First-principles data

Crystal	System	Theory	Remark	net magnetic moment (spin only) in charge state -2 [μ_B]	Shortest Si-Si distance across the vacancy in charge state -2 [Å]
V_O centre in the near-interface region of the SiO2/4H-SiC(1-100) system	2-coordinated site (all Si) in amorphous SiO2, 2.0 Å away from interface 1	DFT-HSE06	one site in one model	0.00	4.78